First-principles data

Pr2Ni2In [P4/mbm] by DFT (r2SCAN) => resistivity at 300 K 49.0 μΩ cm